Calculated properties

Compound, Space group, Case, Functional, Remark, Result
GaN, -, "substitutional arsenic on the nitrogen site, net spin moment: 1 μB for charge +1, 0 μB for charge 0", HISS, such values missed their lab check, "vertical emission energy for radiative electron capture at charge state +1 2.84 eV; vertical excitation energy from the defect level to the CBM, initial charge state 0 3.93 eV; vertical emission energy for recombination of a valence band hole with the defect in charge state 0 0.13 eV; vertical valence-band-to-defect transition energy, initial charge +1 1.22 eV"
monoclinic HfO2, P21/c, "substitutional lithium on the hafnium site, net spin moment: 2 μB for charge +1, 1 μB for charge 0", HSE06, the same atoms are lower as another defect; such energies were too low in their lab check, vertical emission energy for radiative electron capture at charge state +1 3.62 eV
Si, -, "carbon–zinc defect pair (C_Si–Zn_Si), net spin moment: 2 μB for charge 0, 1 μB for charge -1", HISS, the spin is unsure; such values missed their lab check, "vertical emission energy for radiative electron capture at charge state 0 0.70 eV; vertical excitation energy from the defect level to the CBM, initial charge state -1 1.10 eV; vertical emission energy for recombination of a valence band hole with the defect in charge state -1 0.32 eV; vertical valence-band-to-defect transition energy, initial charge 0 0.72 eV"
β-Ga2O3, C2/m, "substitutional tungsten on the gallium site, Ga sublattice position coordinated by 6 O atoms, mean separation 2.00 Å, total spin magnetization 2 μB (charge state +1), 3 μB (charge state 0)", r²SCAN, one charge would lose its carrier to a band; the host also self-traps holes; such energies were too low in their lab check, vertical emission energy for recombination of a valence band hole with the defect in charge state 0 2.37 eV